Formula; Symmetry; Method; Remark; Excess enthalpy over a mechanical mixture of P42/mnm MgF₂ and P42/mnm CaF₂ [meV atom⁻¹]
tetragonal MgCaF₄; I4₁md, tetragonal; PBEsol+D3(BJ); doubtful: it includes the strain energy of another functional's geometry; 31.78